Computed values

bare AlN(10-10), gain peak (mostly the symmetric C-H stretch of CH3 bonded to N) in the infrared difference spectrum (after less before, reacting groups only, field normal to the surface, 20 cm-1 line width) of the step SiMe3(NMe2) → SiMe3* + NMe2*, 0.9 nm² per periodic cell / r²SCAN+rVV10 (remark: not checked against measurements; the product may have lower forms) / IR intensity gained per cell (single-line equivalent at equal height) 13 km/mol
silicon dangling bond back-bonded to three carbon atoms near the interface of SiO₂ with the (11̄00) face of 4H-SiC, 0.2 Å into the 4H-SiC from interface 1, total charge 0, reaction: Si• + H2 → Si-H + H / hybrid DFT (HSE06) (remark: one path at one site in one model; this method missed its lab check) / energy of the initial state with respect to the neutral dangling bond plus free H₂ 0.03 eV / reaction energy referenced to isolated reactants, with the products fully separated 0.67 eV